Q: What does GGA-PBEsol give for In2Ga2P3As in R3m?
A: The lattice constant a is 4.033 Å, the lattice constant c is 39.80 Å, the density is 4.771 g/cm³, the mean distance to the nearest neighbour is 2.436 Å, the shortest distance from As to its first shell of neighbours is 2.437 Å and the longest distance from As to its first shell of neighbours is 2.554 Å.

Q: What does B3LYP give for Al3NP2 in P3m1 ((0001) in-plane biaxial strain of +1.5%)?
A: The calculated band gap is 1.53 eV.

Q: What does GFN1-xTB (tight binding) give for ordered GaP0.4As0.6 in R3m?
A: The volume is 23.3 Å³ per atom.

Task: estimate the r²SCAN result for In4Ga3As3Sb4 in Cm (at 1.5 GPa).
Answer: volume 28.7 Å³ per atom

Q: What does GGA-PBEsol give for V2F in Fmmm (lattice fixed to that of Ta2F)?
A: The density of states within about 0.2 eV of the Fermi level is 1.159 states/eV per atom and the mean Fermi velocity is 2.363 10⁵ m/s.

Q: What does PET-OMat-S+D3(BJ) (machine-learned potential) give for Sc4InN5 in Immm?
A: The volume is 11.5 Å³ per atom.

Q: What does GGA-PBEsol give for YScGaN3 in P3m1 (-1.2% biaxial strain in the (0001) plane)?
A: The energy relative to the unstrained cell is 4.812 meV/atom and the mean in-plane stress, positive in tension is -5.467 GPa.

Task: estimate the r²SCAN result for AgThCuS3 in Cmcm (remark: without LO-TO splitting).
Answer: highest zone-center phonon frequency 302 cm⁻¹

Q: What does PBE0@PBE give for Ge4S2SeTe in Pm (+1% biaxial strain in the (001) plane)?
A: The calculated band gap is 1.79 eV.

Task: estimate the PBE+D2 result for Cr4AlSnC2 in P-6m2 (+1.2% biaxial strain in the (0001) plane).
Answer: calculated band gap 0.00 eV

Q: What does PET-OMat-S (machine-learned potential) give for CrTi4NbN6 in P-3m1?
A: The lowest optical phonon at the zone centre (negative if imaginary) is 84.88 cm⁻¹.

Q: What does r2SCAN+SOC give for scheelite-type AgTcO4 (+3% strain along [001], no Poisson relaxation)?
A: The calculated band gap is 1.73 eV.

Q: What does GGA-PBE give for HfGeSiTe6 in P2?
A: The density is 3.922 g/cm³, the mean distance to the nearest neighbour is 2.603 Å, the lattice constant a is 7.540 Å, the lattice constant b is 8.498 Å, the lattice constant c is 7.800 Å and the β of the conventional cell is 117.7 °.

Task: estimate the PET-OMat-S (machine-learned potential) result for TiRhAl2 in R-3m.
Answer: volume 15.5 Å³ per atom

Q: What does GGA-PBEsol give for VPtS4 in P2/m (at 6 GPa)?
A: The net magnetic moment is 0.19 μB per atom.

Task: estimate the r²SCAN result for SnTiO2Se in Pmm2 (remark: doubtful: it relaxed to a cell whose proportions differ from the given one's by over 8%).
Answer: calculated band gap 0.77 eV